monoclinic ZrTiN2 [C2/m], -4.5% [100] uniaxial strain, lateral dimensions fixed by MS2 → DOS within ~0.2 eV of EF 0.359 states/eV per atom
cubic LaAu4Sn [F-43m] by WC (remark: doubtful: it includes the strain energy of another functional's geometry) → enthalpy of formation -0.49 eV/atom
TaGe2 [Pnma] by HSE → DOS within ~0.4 eV of EF 0.360 states/eV per atom
monoclinic Ag4NiIn3 [P2/m] by PET-OMat-S (machine-learned potential) → volume 19.1 Å^3/atom
monoclinic C5H10N2Se2 [C2/c] by HSE06+D3 → average Se-site bond length (2 nearest neighbors) 2.006 Å
hexagonal MgZnSe2 [P-6m2] by PBEsol+D3(BJ) → compression modulus 62 GPa
trigonal Mg2Hg3ZnS6 [P3m1] by MACE-MPA-0+D3(BJ) (machine-learned potential) → volume 23.7 Å^3/atom
triclinic C12H12Cl12 [P-1] by r²SCAN+rVV10 (remark: doubtful) → CBM effective mass 2.67 m0
AgCo4Ni3 [P3m1], -0.75% biaxial strain in the (0001) plane by r²SCAN → volume 11.4 Å^3/atom
triclinic Fe8Pt6CoPd [P-1], at p = 15 GPa by r²SCAN → maximum distance from Pt to its first-shell neighbors 2.755 Å, volumetric change -6.066 %
SnS2, sheet by rSCAN → calculated bandgap 1.97 eV
Tl2MnF6 [P-3m1] by GGA-PBEsol → compression modulus 28 GPa